* CoNi4 in C2/m: r²SCAN mean density of states in a window of roughly ±0.4 eV centred on E_F 1.107 states/eV per atom, spin polarisation in the vicinity of the Fermi level -74.75 %, maximum spin magnetic moment on a single atom 1.906 μB
* Nb5Al(010) surface in Cmmm, 6.8 Å film: rev-vdW-DF2 mean density of states in a window of roughly ±0.2 eV centred on E_F 1.563 states/eV per atom
* La3FeC3(110) surface in Cmcm, 13.4 Å film: SOGGA net spin moment 0.09 Bohr magnetons per atom
* Mg6CoSn2 in P-62m, Sn_i×, 27-atom cell, from the pure elements: vdW-DF-cx (remark: doubtful: it includes the strain energy of another functional's geometry) E_form 1.25 eV
* Zr2Sn3S5Se5 in P3m1, Br_Se (site 5 of 5), 1 in 15: PET-OMat-S+D3(BJ) (machine-learned potential) ΔE_sub -0.66 eV
* Ba5Mg4Ga in P4/mmm, (101) surface, 8.1 Å film: PBEsol (remark: doubtful) mean density of states in a window of roughly ±0.2 eV centred on E_F 1.150 states/eV per atom
* Be2Y2SiO7(100) surface in P-42_1m, 7.3 Å film: HISS calculated minimum vertical band gap 6.201 eV
* Cu7Al3 in C2/m: SevenNet-l3i5 (machine-learned potential) E_f -0.22 eV per atom